First-principles data

NbCr<sub>3</sub>C<sub>4</sub> (Pmmm) by PBE -> density ρ 6.547 g/cm3, average nearest-neighbour interatomic distance 2.075 Å, unit-cell edge length a 3.002 Å, lattice constant b 4.238 Å, lattice constant c 5.919 Å, avg. NN distance at the Nb site (6 neighbors) 2.159 Å
ZrPtS4 (P2/m) by PBE+D3(BJ) -> density ρ 5.817 g/cm3, average nearest-neighbour interatomic distance 2.451 Å, unit-cell edge length a 5.627 Å, lattice constant b 3.610 Å, lattice constant c 5.833 Å, ∠(a, c) of the conventional cell 92.88 deg